Calculated properties

H2 adsorbed on a full inhibitor layer of methanesulfonic acid (bound by MeSO3H + OH* → CH3SO3* + H2O; 0.7 per nm²) on methylated a-SiO2 (SiOCH model) with 2.8 Si-CH3 and 1.4 OH per nm² (1.45 nm² of surface per supercell) was studied in r2SCAN+rVV10 (remark: one patch of a glass that a learned potential made; the slab may have a lower form), where its change in the cell's dipole moment on adsorption (positive if its positive end points outward) equals -0.03 e Å, its zero-point correction to the adsorption energy equals 0.04 eV and its harmonic entropy of adsorption (250 °C, 1 bar) equals -57 J/(mol K).